MACE-MPA-0 (machine-learned potential) predicts that disilver trioxide (space group Fdd2) (under biaxial strain of +1% in the (100) plane) has a total energy per atom referenced to zero strain of 0.853 meV atom⁻¹ and a half-trace of the in-plane stress tensor (compression negative) of 0.971 GPa.

PBEsol predicts that Ir₃Pt₂Al₅ (space group P4/mmm) (under biaxial strain of +2% in the (001) plane) (remark: doubtful) has a total energy per atom referenced to zero strain of 5.901 meV atom⁻¹.

PBEsol predicts that La₂YCu₃O₆ (space group C2/m) (biaxially strained by +3% in the (001) plane, cell otherwise fixed) has a total energy per atom referenced to zero strain of 20.69 meV atom⁻¹ and a half-trace of the in-plane stress tensor (compression negative) of 6.455 GPa.

SOGGA predicts that Sr₂SiGeH₁₂ (space group R3̄m) (biaxially strained by +2.4% in the (0001) plane, cell otherwise fixed) has a total energy per atom referenced to zero strain of 2.945 meV atom⁻¹ and a half-trace of the in-plane stress tensor (compression negative) of 2.175 GPa.

PET-OMat-S+D3(BJ) (machine-learned potential) predicts that Nb₂Os₃Sn₂ (space group R3m) (ε_[0001] = -3%, uniaxial) has a total energy per atom referenced to zero strain of 12.85 meV atom⁻¹ and a stress along the uniaxial loading direction (positive for tension) of -8.208 GPa.

r2SCAN gives Ba₄PbSeI₂ (space group P2/m) (biaxially strained by -4.5% in the (001) plane, cell otherwise fixed) a total energy per atom referenced to zero strain of 32.77 meV atom⁻¹ and a half-trace of the in-plane stress tensor (compression negative) of -2.631 GPa.

bond-order (force field) predicts that cadmium(II) telluride (space group P4₂/mnm) (+1.12% shear deformation between [001] and [110]) has a total energy per atom referenced to zero strain of 0.164 meV atom⁻¹ and a shear component of the stress tensor of 0.124 GPa.

SevenNet-l3i5 (machine-learned potential) gives ScTe₂ (space group Immm) (+1.5% uniaxial deformation along [010], cell otherwise fixed) a total energy per atom referenced to zero strain of 2.155 meV atom⁻¹ and a stress along the uniaxial loading direction (positive for tension) of 1.633 GPa.

MACE-MPA-0 (machine-learned potential) gives nickel orthogermanate (space group Fd3̄m) (ε_[110] = +1.5%, uniaxial) a total energy per atom referenced to zero strain of 1.652 meV atom⁻¹ and a stress along the uniaxial loading direction (positive for tension) of 3.438 GPa.

WC gives Sr2CuO2I (space group R-3m) (-1.6% biaxial strain in the (0001) plane) a total energy per atom referenced to zero strain of 3.917 meV atom⁻¹ and a half-trace of the in-plane stress tensor (compression negative) of -1.718 GPa.

r2SCAN gives shcherbinaite (vanadia) (+2.25% shear deformation between [010] and [001]) a total energy per atom referenced to zero strain of 0.795 meV atom⁻¹ and a shear component of the stress tensor of 0.900 GPa.

PBEsol predicts that ordered CdSe₀.₅Te₀.₅ (space group P3m1) (under biaxial strain of +1% in the (112̄0) plane) has a total energy per atom referenced to zero strain of 1.175 meV atom⁻¹ and a half-trace of the in-plane stress tensor (compression negative) of 0.673 GPa.

PBEsol gives In₄AlN₄As (space group R3m) (ε_[0001] = -2.4%, uniaxial) (remark: doubtful) a total energy per atom referenced to zero strain of 5.391 meV atom⁻¹.

r2SCAN gives germanium(IV) selenide (space group I4̄2d) (under biaxial strain of -0.5% in the (110) plane) a total energy per atom referenced to zero strain of 0.170 meV atom⁻¹ and a half-trace of the in-plane stress tensor (compression negative) of -0.194 GPa.

PET-MAD-S 1.6 (machine-learned potential) predicts that Zr2Pd2InP (space group I-42d) (+1.5% biaxial strain in the (100) plane) has a total energy per atom referenced to zero strain of 3.862 meV atom⁻¹ and a half-trace of the in-plane stress tensor (compression negative) of 2.105 GPa.

MACE-MPA-0 (machine-learned potential) gives BaSrMnZn₂As₂O₂ (space group I4mm) (under biaxial strain of +0.5% in the (001) plane) a total energy per atom referenced to zero strain of 0.422 meV atom⁻¹ and a half-trace of the in-plane stress tensor (compression negative) of 0.707 GPa.

r2SCAN gives Li6UO6 (space group R-3m) (+3% uniaxial strain along [1-100]) a total energy per atom referenced to zero strain of 3.422 meV atom⁻¹ and a stress along the uniaxial loading direction (positive for tension) of 3.310 GPa.

PET-OMat-S (machine-learned potential) gives Fe₃CoPt₂ (space group P2/m) (under biaxial strain of -3.6% in the (010) plane) a total energy per atom referenced to zero strain of 28.20 meV atom⁻¹ and a half-trace of the in-plane stress tensor (compression negative) of -9.717 GPa.

GFN1-xTB (tight binding) gives GeBi₂Te₄ (space group R3̄m) (ε_[112̄0] = -3.6%, uniaxial) a total energy per atom referenced to zero strain of 4.514 meV atom⁻¹ and a stress along the uniaxial loading direction (positive for tension) of -1.513 GPa.

r2SCAN predicts that In₅GaP₃Sb₃ (space group P3m1) (ε_[0001] = -1.2%, uniaxial) has a total energy per atom referenced to zero strain of 1.288 meV atom⁻¹ and a stress along the uniaxial loading direction (positive for tension) of -1.152 GPa.

rev-vdW-DF2 predicts that Ti4SnS10 (space group C2/m) (+2.4% biaxial strain in the (001) plane) has a total energy per atom referenced to zero strain of 5.869 meV atom⁻¹ and a half-trace of the in-plane stress tensor (compression negative) of 2.048 GPa.

rev-vdW-DF2 gives CaSnCl₄ (space group C2/m) (under biaxial strain of +3.6% in the (100) plane) a total energy per atom referenced to zero strain of 9.769 meV atom⁻¹ and a half-trace of the in-plane stress tensor (compression negative) of 1.599 GPa.

rVV10 gives C8H6S2 (space group P21/c) (+3.6% shear strain between [001] and [010]) a total energy per atom referenced to zero strain of 0.323 meV atom⁻¹ and a shear component of the stress tensor of 0.245 GPa.

SevenNet-l3i5 (machine-learned potential) predicts that Cd₄OS₃ (space group Pmn2₁) (ε_[100] = +3%, uniaxial) has a total energy per atom referenced to zero strain of 2.942 meV atom⁻¹ and a stress along the uniaxial loading direction (positive for tension) of 1.342 GPa.

HISS predicts that CaCuO₂ (space group Cmmm) (under biaxial strain of -3% in the (010) plane) has a total energy per atom referenced to zero strain of 21.61 meV atom⁻¹ and a half-trace of the in-plane stress tensor (compression negative) of -10.43 GPa.

MACE-MPA-0 (machine-learned potential) gives RhPd₄Zn₅ (space group P4/mmm) (ε_[001] = +1%, uniaxial) a total energy per atom referenced to zero strain of 0.133 meV atom⁻¹ and a stress along the uniaxial loading direction (positive for tension) of 0.280 GPa.

Stillinger-Weber (force field) gives Cd₆S₂Se₃Te (space group Cm) (under biaxial strain of -0.8% in the (001) plane) a total energy per atom referenced to zero strain of 1.168 meV atom⁻¹ and a half-trace of the in-plane stress tensor (compression negative) of -0.828 GPa.

SevenNet-l3i5+D3(BJ) (machine-learned potential) predicts that Zn2In2S5 (space group R3m) (-0.75% biaxial strain in the (11-20) plane) has a total energy per atom referenced to zero strain of 0.676 meV atom⁻¹ and a half-trace of the in-plane stress tensor (compression negative) of -0.657 GPa.

GFN1-xTB (tight binding) predicts that Pb₄Bi₄Se₅Te₅ (space group Pm) (under biaxial strain of +0.8% in the (001) plane) has a total energy per atom referenced to zero strain of 0.738 meV atom⁻¹ and a half-trace of the in-plane stress tensor (compression negative) of 0.515 GPa.

SevenNet-l3i5 (machine-learned potential) gives Sc₈AsPBi₆ (space group Immm) (under biaxial strain of -1% in the (100) plane) a total energy per atom referenced to zero strain of 1.459 meV atom⁻¹ and a half-trace of the in-plane stress tensor (compression negative) of -0.921 GPa.

PET-MAD-S 1.6+D3(BJ) (machine-learned potential) predicts that hexagonal lanthanum(III) oxide (space group P3̄m1) (+1.5% shear deformation between [11̄00] and [0001]) has a total energy per atom referenced to zero strain of 0.631 meV atom⁻¹ and a shear component of the stress tensor of 0.834 GPa.

EAM (force field) predicts that PdAu₂ (space group C2/m) (ε_[010] = -1.2%, uniaxial) has a total energy per atom referenced to zero strain of 0.402 meV atom⁻¹ and a stress along the uniaxial loading direction (positive for tension) of -0.664 GPa.